Relaxed structures from a DFT study of the etch step (*O)TiF3 + H2O(g) → *OH + TiF3(OH)(g) (H2O breaking the last Ti-O back bond; once the site has reacted with 2 HF; Ti in place of the reacting Si atom; the site also has a dative bond to *OH) on α-cristobalite SiO2(101) with 4.9 single silanols per nm²

They can include metastable forms, forms that only their symmetry keeps from distorting, and reference structures, such as a clean host or a free molecule. Many lattices were held, and may come from another functional. Learned potentials proposed many of the starting structures, and made any amorphous part.

A slab (3 F, 19 H, 64 O, 31 Si and 1 Ti atoms), relaxed in r2SCAN+rVV10 with the first 40 atoms held:
118
Lattice="12.8567 0 0 -2.0524 12.6918 0 0 0 25" pbc="T T F"
H 7.08 2.814 6
H 3.353 5.987 6
H -0.375 9.16 6
H 8.755 12.333 6
H 1.73 0.184 6.474
H 10.859 3.357 6.474
H 7.132 6.53 6.474
H 3.405 9.703 6.474
O 5.86 1.102 7.332
O 2.133 4.275 7.332
O 11.262 7.448 7.332
O 7.535 10.621 7.332
Si 6.589 2.542 7.355
Si 2.862 5.715 7.355
Si -0.866 8.888 7.355
Si 8.264 12.061 7.355
Si 2.254 0.295 7.843
O 9.267 0.518 7.774
Si 11.383 3.467 7.843
O 5.539 3.691 7.774
Si 7.656 6.64 7.843
O 1.812 6.864 7.774
Si 3.929 9.813 7.843
O 10.941 10.037 7.774
O 0 2.816 7.898
O 9.129 5.989 7.898
O 5.402 9.162 7.898
O 1.675 12.335 7.898
Si 5.232 0.017 8.345
O 2.383 1.84 8.29
Si 1.505 3.19 8.345
O 11.512 5.013 8.29
Si 10.634 6.363 8.345
O 7.785 8.186 8.29
Si 6.907 9.536 8.345
O 4.058 11.358 8.29
O 7.806 2.577 8.414
O 4.078 5.75 8.414
O 0.351 8.923 8.414
O 9.481 12.096 8.414
Si 9.111 1.723 8.847
Si 1.648 8.064 8.845
O 10.409 2.682 8.864
Si 5.376 4.894 8.851
O 6.682 5.844 8.868
O 2.954 9.018 8.868
Si 10.777 11.238 8.851
O -0.774 12.19 8.865
O 1.499 3.861 9.807
O 10.688 7.003 9.821
O 6.945 10.142 9.838
O 5.25 0.606 9.865
O 8.95 1.161 10.346
O 1.426 7.462 10.324
O 10.552 10.665 10.346
O 5.169 4.32 10.353
O 1.618 11.629 11.13
O 9.19 5.378 11.234
Si 4.487 0.341 11.266
O 0.225 2.15 11.319
Si 0.901 3.62 11.282
Si 10.025 6.768 11.267
O 5.542 8.395 11.266
Si 6.278 9.842 11.272
O 3.476 1.579 11.559
O 9.025 7.993 11.578
O 5.221 11.044 11.556
O -0.159 4.774 11.66
Si 1.942 7.658 11.842
Si 9.482 1.397 11.858
Si 5.703 4.452 11.872
Si 11.036 10.836 11.878
O 10.95 0.757 12.045
O 7.188 3.847 12.041
O 3.412 7.027 12.018
O -0.375 10.133 12.081
O 2.061 9.238 12.195
H 4.563 10.835 12.242
O 9.599 2.958 12.264
O 2.141 3.722 12.318
Si 1.16 10.565 12.261
O -1.611 12.387 12.282
Si 12.484 1.097 12.403
Si 8.715 4.304 12.352
O 5.758 5.985 12.369
O 11.164 6.745 12.408
Si 4.943 7.381 12.389
O 7.418 9.895 12.416
H 5.91 12.6 12.392
O 5.466 0.23 12.557
Si 3.336 2.72 12.71
O 8.401 0.668 12.828
O 4.748 3.532 12.826
Si -0.356 5.917 12.807
O 0.914 6.916 12.831
Si 8.754 9.06 12.766
O 9.997 10.091 12.862
O 1.413 11.299 13.726
O 8.93 4.901 13.844
F 3.862 10.597 13.828
O -0.262 1.701 13.899
H 5.99 2.347 13.872
O 5.142 8.014 13.87
H 7.293 1.519 14.002
H 8.732 5.83 14.026
O 2.881 2.099 14.134
H 4.682 8.844 14.068
H 0.613 1.956 14.221
O 8.543 8.234 14.153
H 0.652 11.703 14.158
O -0.483 5.289 14.285
Ti 3.552 12.368 14.306
O 6.429 1.692 14.443
H 11.566 4.808 14.496
H 7.675 8.333 14.561
H 3.454 1.59 14.726
F 5.017 12.184 15.278
F 4.373 0.26 15.477

A slab (3 F, 19 H, 64 O, 31 Si and 1 Ti atoms), relaxed in r2SCAN+rVV10 with the first 40 atoms held:
118
Lattice="12.8567 0 0 -2.0524 12.6918 0 0 0 25" pbc="T T F"
H 7.08 2.814 6
H 3.353 5.987 6
H -0.375 9.16 6
H 8.755 12.333 6
H 1.73 0.184 6.474
H 10.859 3.357 6.474
H 7.132 6.53 6.474
H 3.405 9.703 6.474
O 5.86 1.102 7.332
O 2.133 4.275 7.332
O 11.262 7.448 7.332
O 7.535 10.621 7.332
Si 6.589 2.542 7.355
Si 2.862 5.715 7.355
Si -0.866 8.888 7.355
Si 8.264 12.061 7.355
Si 2.254 0.295 7.843
O 9.267 0.518 7.774
Si 11.383 3.467 7.843
O 5.539 3.691 7.774
Si 7.656 6.64 7.843
O 1.812 6.864 7.774
Si 3.929 9.813 7.843
O 10.941 10.037 7.774
O 0 2.816 7.898
O 9.129 5.989 7.898
O 5.402 9.162 7.898
O 1.675 12.335 7.898
Si 5.232 0.017 8.345
O 2.383 1.84 8.29
Si 1.505 3.19 8.345
O 11.512 5.013 8.29
Si 10.634 6.363 8.345
O 7.785 8.186 8.29
Si 6.907 9.536 8.345
O 4.058 11.358 8.29
O 7.806 2.577 8.414
O 4.078 5.75 8.414
O 0.351 8.923 8.414
O 9.481 12.096 8.414
Si 9.113 1.727 8.844
Si 1.65 8.062 8.845
O 10.41 2.683 8.864
Si 5.375 4.893 8.852
O 6.681 5.845 8.866
O 2.95 9.024 8.868
Si 10.779 11.237 8.853
O -0.771 12.189 8.866
O 1.473 3.862 9.803
O 10.675 6.993 9.826
O 6.953 10.146 9.835
O 5.243 0.605 9.874
O 8.953 1.17 10.345
O 5.157 4.309 10.341
O 1.442 7.447 10.319
O 10.574 10.66 10.349
O 9.171 5.364 11.247
Si 4.497 0.42 11.297
O 0.151 2.163 11.301
Si 0.841 3.63 11.266
Si 10 6.759 11.268
O 5.484 8.457 11.271
Si 6.279 9.869 11.268
O 1.666 11.691 11.285
O 5.269 11.117 11.547
O 3.484 1.647 11.566
O -0.225 4.787 11.623
O 8.997 7.988 11.564
Si 1.94 7.638 11.845
Si 9.442 1.402 11.871
Si 5.672 4.472 11.868
Si 11.034 10.851 11.888
O 7.146 3.835 12.026
O 10.901 0.762 12.112
O 3.413 7.025 12.054
O -0.362 10.191 12.132
O 2.046 9.221 12.183
O 9.533 2.949 12.309
O 2.065 3.752 12.308
O 5.8 6.026 12.289
Si 1.184 10.556 12.328
H 4.624 10.921 12.258
O -1.653 12.408 12.277
H 6.002 12.45 12.31
Si 12.448 1.119 12.416
Si 8.658 4.307 12.368
O 11.134 6.76 12.415
Si 4.951 7.394 12.386
O 7.416 9.903 12.414
O 5.509 0.349 12.608
H 6.371 0.805 12.571
Si 3.291 2.793 12.723
O 8.312 0.61 12.755
O 4.659 3.655 12.826
Si -0.388 5.914 12.793
O 0.892 6.902 12.814
Si 8.748 9.054 12.76
O 9.998 10.077 12.854
F 3.965 10.467 13.677
O -0.252 1.732 13.9
O 8.86 4.922 13.852
O 5.205 7.978 13.877
O 1.467 11.171 13.855
H 8.701 5.861 14.017
O 2.804 2.155 14.12
O 8.529 8.236 14.149
H 4.744 8.804 14.092
H 0.639 1.973 14.198
H 0.753 11.693 14.245
O -0.497 5.275 14.266
H 7.665 0.287 14.391
H 11.572 4.766 14.483
H 7.631 8.271 14.502
H 3.406 1.61 14.664
Ti 3.394 11.836 14.823
O 4.935 12.651 15.018
F 4.269 0.446 15.345
F 3.261 10.821 16.241

A slab (3 F, 19 H, 64 O, 31 Si and 1 Ti atoms), relaxed in r2SCAN+rVV10 with the first 40 atoms held:
118
Lattice="12.8567 0 0 -2.0524 12.6918 0 0 0 25" pbc="T T F"
H 7.08 2.814 6
H 3.353 5.987 6
H -0.375 9.16 6
H 8.755 12.333 6
H 1.73 0.184 6.474
H 10.859 3.357 6.474
H 7.132 6.53 6.474
H 3.405 9.703 6.474
O 5.86 1.102 7.332
O 2.133 4.275 7.332
O 11.262 7.448 7.332
O 7.535 10.621 7.332
Si 6.589 2.542 7.355
Si 2.862 5.715 7.355
Si -0.866 8.888 7.355
Si 8.264 12.061 7.355
Si 2.254 0.295 7.843
O 9.267 0.518 7.774
Si 11.383 3.467 7.843
O 5.539 3.691 7.774
Si 7.656 6.64 7.843
O 1.812 6.864 7.774
Si 3.929 9.813 7.843
O 10.941 10.037 7.774
O 0 2.816 7.898
O 9.129 5.989 7.898
O 5.402 9.162 7.898
O 1.675 12.335 7.898
Si 5.232 0.017 8.345
O 2.383 1.84 8.29
Si 1.505 3.19 8.345
O 11.512 5.013 8.29
Si 10.634 6.363 8.345
O 7.785 8.186 8.29
Si 6.907 9.536 8.345
O 4.058 11.358 8.29
O 7.806 2.577 8.414
O 4.078 5.75 8.414
O 0.351 8.923 8.414
O 9.481 12.096 8.414
Si 9.111 1.724 8.847
Si 1.649 8.062 8.844
Si 10.779 11.239 8.846
O 10.41 2.68 8.864
Si 5.377 4.892 8.854
O 6.681 5.847 8.865
O 2.95 9.024 8.869
O -0.768 12.186 8.869
O 1.507 3.839 9.82
O 10.686 6.989 9.827
O 6.909 10.16 9.839
O 5.253 0.619 9.852
O 8.947 1.153 10.342
O 5.173 4.314 10.347
O 1.437 7.45 10.319
O 10.566 10.649 10.333
O 9.231 5.321 11.248
Si 4.646 0.483 11.337
O 0.171 2.12 11.275
Si 0.877 3.577 11.282
Si 10.045 6.722 11.279
O 5.582 8.389 11.279
Si 6.317 9.83 11.301
O 1.953 11.691 11.513
O 3.502 1.592 11.61
O -0.179 4.743 11.643
O 9.031 7.933 11.608
O 5.264 11.011 11.706
Si 1.986 7.6 11.829
Si -1.746 10.827 11.842
Si 9.477 1.354 11.861
Si 5.706 4.444 11.873
O 10.937 0.698 12.049
O 7.184 3.807 12.002
O 3.461 6.968 11.973
O -0.253 10.201 11.969
O 2.129 9.172 12.212
O 9.579 2.904 12.29
O 5.844 5.988 12.337
O -1.599 12.375 12.263
H 6.741 0.816 12.397
Si 12.474 1.069 12.384
O 2.067 3.654 12.37
Si 8.7 4.256 12.356
O 11.199 6.735 12.406
Si 4.982 7.347 12.377
O 7.512 9.904 12.39
Si 1.269 10.518 12.365
H 4.636 10.803 12.418
O 5.763 0.741 12.491
H 6.171 12.355 12.544
O 8.382 0.595 12.802
Si 3.337 2.742 12.763
O 4.677 3.648 12.826
Si -0.334 5.881 12.798
O 0.957 6.86 12.817
Si 8.831 9.043 12.767
O 10.124 10.02 12.836
O 8.901 4.863 13.846
O -0.263 1.685 13.872
O 5.144 7.97 13.865
H 8.676 5.784 14.027
O 1.312 10.977 13.967
H 5.442 0.651 14.099
H 4.662 8.783 14.075
F 3.849 10.482 14.059
H 0.617 1.885 14.22
O 2.953 2.093 14.193
O 8.614 8.282 14.186
O -0.455 5.265 14.281
H 11.608 4.765 14.498
H 0.491 10.918 14.471
H 7.762 8.412 14.615
H 3.619 1.57 14.673
O 5.05 0.437 14.995
Ti 2.967 11.4 15.408
F 1.587 11.064 16.476
F 4.259 11.148 16.573

A slab (3 F, 19 H, 64 O, 31 Si and 1 Ti atoms), relaxed in r2SCAN+rVV10 with the first 40 atoms held:
118
Lattice="12.8567 0 0 -2.0524 12.6918 0 0 0 25" pbc="T T F"
H 7.08 2.814 6
H 3.353 5.987 6
H -0.375 9.16 6
H 8.755 12.333 6
H 1.73 0.184 6.474
H 10.859 3.357 6.474
H 7.132 6.53 6.474
H 3.405 9.703 6.474
O 5.86 1.102 7.332
O 2.133 4.275 7.332
O 11.262 7.448 7.332
O 7.535 10.621 7.332
Si 6.589 2.542 7.355
Si 2.862 5.715 7.355
Si -0.866 8.888 7.355
Si 8.264 12.061 7.355
Si 2.254 0.295 7.843
O 9.267 0.518 7.774
Si 11.383 3.467 7.843
O 5.539 3.691 7.774
Si 7.656 6.64 7.843
O 1.812 6.864 7.774
Si 3.929 9.813 7.843
O 10.941 10.037 7.774
O 0 2.816 7.898
O 9.129 5.989 7.898
O 5.402 9.162 7.898
O 1.675 12.335 7.898
Si 5.232 0.017 8.345
O 2.383 1.84 8.29
Si 1.505 3.19 8.345
O 11.512 5.013 8.29
Si 10.634 6.363 8.345
O 7.785 8.186 8.29
Si 6.907 9.536 8.345
O 4.058 11.358 8.29
O 7.806 2.577 8.414
O 4.078 5.75 8.414
O 0.351 8.923 8.414
O 9.481 12.096 8.414
Si 9.111 1.724 8.846
Si 1.649 8.062 8.844
Si 10.778 11.238 8.846
O 10.409 2.681 8.864
Si 5.377 4.892 8.853
O 6.681 5.847 8.865
O 2.949 9.024 8.869
O -0.768 12.185 8.869
O 1.506 3.839 9.819
O 10.686 6.99 9.826
O 6.905 10.161 9.838
O 5.253 0.619 9.853
O 8.948 1.152 10.341
O 5.173 4.314 10.347
O 1.446 7.448 10.32
O 10.561 10.648 10.333
O 9.222 5.328 11.247
Si 4.639 0.487 11.335
O 0.166 2.128 11.28
Si 0.875 3.584 11.282
Si 10.039 6.727 11.276
O 5.572 8.393 11.278
Si 6.309 9.833 11.299
O 1.933 11.701 11.507
O 3.502 1.605 11.601
O -0.178 4.754 11.64
O 9.027 7.941 11.598
O 5.257 11.014 11.705
Si 1.985 7.608 11.834
Si 11.103 10.828 11.843
Si 9.475 1.358 11.861
Si 5.706 4.446 11.872
O 7.182 3.808 12.005
O 3.457 6.976 11.999
O -0.263 10.198 11.972
O 10.935 0.702 12.054
O 2.128 9.183 12.203
O 9.579 2.909 12.283
O 5.845 5.991 12.331
O -1.602 12.378 12.258
H 6.728 0.819 12.399
Si 12.472 1.072 12.387
O 2.065 3.661 12.37
Si 8.699 4.26 12.355
O 11.19 6.738 12.407
Si 4.984 7.351 12.382
O 7.505 9.906 12.387
Si 1.26 10.522 12.361
H 4.629 10.803 12.416
O 5.751 0.73 12.496
H 6.166 12.362 12.546
O 8.376 0.603 12.8
Si 3.335 2.748 12.76
O 4.675 3.654 12.828
Si -0.339 5.889 12.798
O 0.946 6.876 12.818
Si 8.823 9.046 12.764
O 10.115 10.024 12.838
O 8.903 4.863 13.846
O -0.26 1.683 13.877
O 5.173 7.972 13.869
H 8.7 5.789 14.025
O 1.306 10.978 13.964
H 5.433 0.641 14.111
H 4.688 8.779 14.093
F 3.845 10.47 14.086
H 0.621 1.888 14.217
O 2.949 2.093 14.188
O 8.601 8.285 14.182
O -0.458 5.27 14.279
H 11.616 4.751 14.491
H 0.485 10.92 14.467
H 7.715 8.352 14.557
H 3.613 1.569 14.67
O 5.04 0.428 15.005
Ti 2.951 11.392 15.422
F 1.557 11.054 16.472
F 4.224 11.143 16.61

A slab (3 F, 19 H, 64 O, 31 Si and 1 Ti atoms), relaxed in r2SCAN+rVV10 with the first 40 atoms held:
118
Lattice="12.8567 0 0 -2.0524 12.6918 0 0 0 25" pbc="T T F"
H 7.08 2.814 6
H 3.353 5.987 6
H -0.375 9.16 6
H 8.755 12.333 6
H 1.73 0.184 6.474
H 10.859 3.357 6.474
H 7.132 6.53 6.474
H 3.405 9.703 6.474
O 5.86 1.102 7.332
O 2.133 4.275 7.332
O 11.262 7.448 7.332
O 7.535 10.621 7.332
Si 6.589 2.542 7.355
Si 2.862 5.715 7.355
Si -0.866 8.888 7.355
Si 8.264 12.061 7.355
Si 2.254 0.295 7.843
O 9.267 0.518 7.774
Si 11.383 3.467 7.843
O 5.539 3.691 7.774
Si 7.656 6.64 7.843
O 1.812 6.864 7.774
Si 3.929 9.813 7.843
O 10.941 10.037 7.774
O 0 2.816 7.898
O 9.129 5.989 7.898
O 5.402 9.162 7.898
O 1.675 12.335 7.898
Si 5.232 0.017 8.345
O 2.383 1.84 8.29
Si 1.505 3.19 8.345
O 11.512 5.013 8.29
Si 10.634 6.363 8.345
O 7.785 8.186 8.29
Si 6.907 9.536 8.345
O 4.058 11.358 8.29
O 7.806 2.577 8.414
O 4.078 5.75 8.414
O 0.351 8.923 8.414
O 9.481 12.096 8.414
Si 9.103 1.718 8.841
Si 5.382 4.899 8.841
Si 1.651 8.067 8.844
O 10.405 2.674 8.865
O 6.685 5.848 8.864
O 2.954 9.02 8.867
Si 10.777 11.238 8.853
O -0.772 12.188 8.865
O 5.324 0.619 9.849
O 10.682 6.991 9.828
O 6.915 10.173 9.826
O 1.486 3.78 9.858
O 8.874 1.11 10.314
O 5.188 4.335 10.338
O 1.443 7.484 10.333
O 10.565 10.666 10.351
O 1.665 11.698 11.136
Si 4.516 0.424 11.226
O 5.557 8.421 11.217
O 3.472 1.672 11.345
O -0.01 2.164 11.322
Si 0.819 3.552 11.318
O 9.124 5.452 11.285
Si 10.014 6.81 11.279
Si 6.246 9.895 11.272
O 9.045 8.06 11.567
O -0.139 4.801 11.672
O 5.096 10.954 11.666
Si 9.372 1.373 11.825
Si 1.955 7.701 11.85
Si 5.685 4.496 11.866
Si 11.037 10.88 11.884
O 3.426 7.077 12.049
O 10.786 0.65 12.088
O 9.588 2.963 12.072
O 7.156 3.856 12.069
O -0.352 10.219 12.094
H 5.391 11.749 12.139
O 2.062 9.279 12.213
Si 1.193 10.63 12.241
Si 8.699 4.281 12.307
O 5.787 6.035 12.342
O -1.685 12.442 12.263
Si 12.315 1.085 12.42
O 11.161 6.757 12.413
Si 4.972 7.431 12.358
O 7.423 9.963 12.382
O 1.991 3.508 12.454
O 5.405 0.476 12.577
Si 3.363 2.686 12.601
O 8.28 0.726 12.846
H 7.361 1.037 12.776
O 4.627 3.668 12.761
Si -0.343 5.949 12.807
O 0.915 6.963 12.831
Si 8.748 9.122 12.755
O 10.014 10.122 12.878
O 1.45 11.426 13.675
O 5.223 8.073 13.835
O 12.48 1.681 13.907
O 9.016 4.717 13.854
O 3.39 1.744 13.967
H 4.823 8.93 14.027
O 8.501 8.316 14.148
H 8.781 5.604 14.152
O -0.449 5.346 14.299
Ti 5.042 0.223 14.42
H 11.654 1.896 14.398
H 7.58 8.313 14.44
H 11.65 4.794 14.508
H 0.985 11.137 14.469
H 2.628 1.722 14.559
F 4.059 11.523 14.675
H 9.632 3.083 14.834
F 6.097 1.513 14.995
H 9.42 1.575 14.991
O 10.087 2.265 15.09
F 3.929 0.006 15.82

A slab (3 F, 19 H, 64 O, 31 Si and 1 Ti atoms), relaxed in r2SCAN+rVV10 with the first 40 atoms held:
118
Lattice="12.8567 0 0 -2.0524 12.6918 0 0 0 25" pbc="T T F"
H 7.08 2.814 6
H 3.353 5.987 6
H -0.375 9.16 6
H 8.755 12.333 6
H 1.73 0.184 6.474
H 10.859 3.357 6.474
H 7.132 6.53 6.474
H 3.405 9.703 6.474
O 5.86 1.102 7.332
O 2.133 4.275 7.332
O 11.262 7.448 7.332
O 7.535 10.621 7.332
Si 6.589 2.542 7.355
Si 2.862 5.715 7.355
Si -0.866 8.888 7.355
Si 8.264 12.061 7.355
Si 2.254 0.295 7.843
O 9.267 0.518 7.774
Si 11.383 3.467 7.843
O 5.539 3.691 7.774
Si 7.656 6.64 7.843
O 1.812 6.864 7.774
Si 3.929 9.813 7.843
O 10.941 10.037 7.774
O 0 2.816 7.898
O 9.129 5.989 7.898
O 5.402 9.162 7.898
O 1.675 12.335 7.898
Si 5.232 0.017 8.345
O 2.383 1.84 8.29
Si 1.505 3.19 8.345
O 11.512 5.013 8.29
Si 10.634 6.363 8.345
O 7.785 8.186 8.29
Si 6.907 9.536 8.345
O 4.058 11.358 8.29
O 7.806 2.577 8.414
O 4.078 5.75 8.414
O 0.351 8.923 8.414
O 9.481 12.096 8.414
Si 5.382 4.898 8.843
Si 1.649 8.065 8.847
Si 10.776 11.238 8.849
Si 9.107 1.72 8.852
O 10.408 2.678 8.862
O 6.684 5.849 8.865
O 2.953 9.018 8.869
O -0.774 12.19 8.866
O 1.53 3.821 9.832
O 10.67 7.003 9.822
O 6.9 10.161 9.832
O 5.282 0.592 9.865
O 8.928 1.154 10.347
O 5.187 4.329 10.338
O 1.423 7.477 10.336
O 10.547 10.66 10.34
O 1.583 11.67 11.126
Si 4.436 0.4 11.224
O 9.174 5.369 11.243
O 5.473 8.447 11.225
O 3.41 1.672 11.325
O 0.058 2.167 11.256
Si 0.844 3.583 11.268
Si 9.982 6.775 11.257
Si 6.193 9.911 11.27
O -0.159 4.803 11.587
O 8.978 7.996 11.56
O 5.072 11 11.647
Si 9.407 1.359 11.878
Si 5.679 4.492 11.868
Si 1.913 7.668 11.864
Si 11.008 10.84 11.877
H 5.376 11.853 12.024
O 10.881 0.729 12.113
O 7.154 3.888 12.088
O 3.383 7.049 12.073
O -0.397 10.15 12.095
O 2.015 9.246 12.238
Si 1.14 10.595 12.239
O 9.557 2.934 12.265
O 5.751 6.04 12.332
O -1.66 12.399 12.268
Si 12.425 1.095 12.377
O 1.989 3.572 12.427
Si 8.694 4.292 12.362
O 11.135 6.77 12.391
Si 4.928 7.428 12.36
O 7.371 9.926 12.388
O 5.251 0.428 12.618
Si 3.336 2.698 12.579
O 8.313 0.564 12.749
Si 8.697 9.08 12.736
O 4.623 3.642 12.753
Si -0.4 5.908 12.753
O 0.879 6.897 12.839
O 9.962 10.087 12.848
H 8.42 0.492 13.738
O 1.377 11.39 13.677
O 8.985 4.91 13.845
O 5.181 8.062 13.843
O -0.078 1.675 13.859
O 3.279 1.781 13.962
H 8.69 5.813 14.028
H 4.772 8.915 14.028
H -0.345 2.576 14.08
O 8.468 8.27 14.133
O -0.638 5.142 14.168
Ti 4.886 0.244 14.426
H 2.415 1.627 14.37
H 11.29 5.096 14.434
H 7.551 8.28 14.44
H 0.909 11.095 14.468
F 3.972 11.598 14.807
F 5.877 1.555 15.1
O 8.422 0.347 15.37
H 5.803 12.259 15.459
H 7.826 1.068 15.618
F 1.675 12.676 15.792

A slab (3 F, 19 H, 64 O, 31 Si and 1 Ti atoms), relaxed in r2SCAN+rVV10 with the first 40 atoms held:
118
Lattice="12.8567 0 0 -2.0524 12.6918 0 0 0 25" pbc="T T F"
H 7.08 2.814 6
H 3.353 5.987 6
H -0.375 9.16 6
H 8.755 12.333 6
H 1.73 0.184 6.474
H 10.859 3.357 6.474
H 7.132 6.53 6.474
H 3.405 9.703 6.474
O 5.86 1.102 7.332
O 2.133 4.275 7.332
O 11.262 7.448 7.332
O 7.535 10.621 7.332
Si 6.589 2.542 7.355
Si 2.862 5.715 7.355
Si -0.866 8.888 7.355
Si 8.264 12.061 7.355
Si 2.254 0.295 7.843
O 9.267 0.518 7.774
Si 11.383 3.467 7.843
O 5.539 3.691 7.774
Si 7.656 6.64 7.843
O 1.812 6.864 7.774
Si 3.929 9.813 7.843
O 10.941 10.037 7.774
O 0 2.816 7.898
O 9.129 5.989 7.898
O 5.402 9.162 7.898
O 1.675 12.335 7.898
Si 5.232 0.017 8.345
O 2.383 1.84 8.29
Si 1.505 3.19 8.345
O 11.512 5.013 8.29
Si 10.634 6.363 8.345
O 7.785 8.186 8.29
Si 6.907 9.536 8.345
O 4.058 11.358 8.29
O 7.806 2.577 8.414
O 4.078 5.75 8.414
O 0.351 8.923 8.414
O 9.481 12.096 8.414
Si 5.38 4.898 8.842
Si 1.65 8.065 8.846
Si 10.776 11.239 8.848
Si 9.106 1.717 8.85
O 10.405 2.679 8.864
O 6.685 5.847 8.866
O 2.953 9.019 8.868
O -0.774 12.189 8.866
O 1.538 3.833 9.827
O 10.676 6.998 9.826
O 6.898 10.166 9.831
O 5.29 0.594 9.864
O 8.923 1.127 10.338
O 5.176 4.333 10.338
O 1.435 7.476 10.335
O 10.543 10.662 10.34
O 1.594 11.675 11.118
Si 4.451 0.403 11.229
O 0.079 2.177 11.245
O 5.502 8.455 11.245
O 3.425 1.676 11.327
Si 0.862 3.592 11.267
O 9.152 5.418 11.271
Si 9.998 6.8 11.269
Si 6.212 9.926 11.28
O -0.143 4.809 11.594
O 9.017 8.038 11.567
O 5.093 11.015 11.664
Si 9.43 1.37 11.853
Si 5.679 4.487 11.865
Si 1.935 7.676 11.859
Si 11.024 10.85 11.87
O 10.902 0.729 12.061
O 7.157 3.87 12.056
O 3.405 7.058 12.072
O -0.386 10.146 12.07
H 5.371 11.837 12.114
O 9.597 2.96 12.182
O 2.035 9.255 12.226
Si 1.149 10.596 12.224
O -1.633 12.41 12.25
Si 8.693 4.282 12.326
O 5.766 6.032 12.335
Si 12.44 1.098 12.354
O 2.007 3.58 12.424
O 11.148 6.765 12.406
Si 4.951 7.429 12.37
O 7.398 9.955 12.386
O 5.258 0.422 12.627
Si 3.345 2.692 12.588
Si 8.72 9.112 12.746
O 8.354 0.653 12.815
O 4.638 3.635 12.764
Si -0.375 5.917 12.758
O 0.898 6.912 12.836
O 9.985 10.117 12.864
H 8.34 1.054 13.723
O 1.364 11.387 13.666
O -0.086 1.67 13.844
O 8.949 4.81 13.861
O 5.205 8.048 13.858
O 3.269 1.776 13.965
H 4.821 8.913 14.048
H -0.353 2.57 14.068
H 8.629 5.694 14.088
O 8.482 8.298 14.138
O -0.584 5.154 14.18
Ti 4.882 0.199 14.438
H 2.397 1.611 14.35
H 11.364 5.145 14.503
H 7.572 8.336 14.459
H 0.884 11.097 14.452
F 3.955 11.568 14.784
H 8.628 3.008 14.917
F 5.808 1.553 15.144
O 8.461 2.073 15.103
H 7.53 2.033 15.373
F 1.652 12.63 15.789

A slab (3 F, 19 H, 64 O, 31 Si and 1 Ti atoms), relaxed in r2SCAN+rVV10 with the first 40 atoms held:
118
Lattice="12.8567 0 0 -2.0524 12.6918 0 0 0 25" pbc="T T F"
H 7.08 2.814 6
H 3.353 5.987 6
H -0.375 9.16 6
H 8.755 12.333 6
H 1.73 0.184 6.474
H 10.859 3.357 6.474
H 7.132 6.53 6.474
H 3.405 9.703 6.474
O 5.86 1.102 7.332
O 2.133 4.275 7.332
O 11.262 7.448 7.332
O 7.535 10.621 7.332
Si 6.589 2.542 7.355
Si 2.862 5.715 7.355
Si -0.866 8.888 7.355
Si 8.264 12.061 7.355
Si 2.254 0.295 7.843
O 9.267 0.518 7.774
Si 11.383 3.467 7.843
O 5.539 3.691 7.774
Si 7.656 6.64 7.843
O 1.812 6.864 7.774
Si 3.929 9.813 7.843
O 10.941 10.037 7.774
O 0 2.816 7.898
O 9.129 5.989 7.898
O 5.402 9.162 7.898
O 1.675 12.335 7.898
Si 5.232 0.017 8.345
O 2.383 1.84 8.29
Si 1.505 3.19 8.345
O 11.512 5.013 8.29
Si 10.634 6.363 8.345
O 7.785 8.186 8.29
Si 6.907 9.536 8.345
O 4.058 11.358 8.29
O 7.806 2.577 8.414
O 4.078 5.75 8.414
O 0.351 8.923 8.414
O 9.481 12.096 8.414
Si 1.651 8.061 8.846
Si 9.107 1.719 8.851
O 10.409 2.674 8.864
Si 5.378 4.893 8.852
O 6.678 5.85 8.863
O 2.947 9.03 8.866
Si 10.774 11.238 8.851
O -0.772 12.185 8.863
O 1.515 3.871 9.804
O 10.686 7.039 9.804
O 6.922 10.166 9.83
O 5.29 0.554 9.891
O 8.91 1.128 10.339
O 5.187 4.303 10.342
O 1.47 7.446 10.325
O 10.526 10.679 10.346
H 5.131 11.828 10.915
O 1.512 11.718 11.131
O 9.15 5.47 11.217
Si 4.447 0.391 11.267
O 0.243 2.185 11.315
Si 0.91 3.658 11.283
Si 10.011 6.837 11.251
O 5.462 8.526 11.3
Si 6.261 9.932 11.283
O 3.533 1.696 11.509
O -0.142 4.828 11.633
O 9.032 8.085 11.551
O 5.272 11.184 11.621
Si 9.504 1.442 11.829
Si 1.953 7.686 11.85
O 10.97 0.765 11.939
Si 5.734 4.495 11.858
Si 11.003 10.866 11.878
O 7.214 3.888 12.025
O 9.673 3.031 12.079
O 3.421 7.085 12.114
O 2.045 9.289 12.118
O -0.42 10.13 12.067
O 5.815 6.062 12.243
Si 1.106 10.578 12.206
O 2.127 3.752 12.343
Si 8.747 4.33 12.3
O -1.595 12.415 12.262
Si 12.478 1.12 12.37
O 11.16 6.802 12.379
Si 4.974 7.428 12.4
O 7.393 9.953 12.427
O 5.391 0.22 12.595
Si 3.378 2.803 12.705
O 4.73 3.676 12.831
Si -0.369 5.963 12.785
O 0.9 6.97 12.829
Si 8.731 9.111 12.77
H 6.14 12.644 12.823
O 8.497 0.861 12.93
O 9.963 10.156 12.883
O 1.4 11.251 13.709
O 9.04 4.871 13.804
O 12.525 1.703 13.875
O 5.288 7.965 13.9
H 8.785 5.771 14.04
O 2.963 2.073 14.093
O 8.506 8.272 14.142
H 0.713 11.834 14.062
H 0.511 2.004 14.234
H 4.791 8.743 14.195
F 3.784 10.286 14.176
Ti 3.441 12.045 14.173
O -0.525 5.319 14.253
H 7.589 8.248 14.45
H 11.49 4.893 14.454
H 3.619 1.732 14.713
F 4.984 12.507 14.865
F 4.508 0.2 15.422
H 7.191 0.961 16.803
H 5.715 1.012 17.122
O 6.575 1.24 17.487
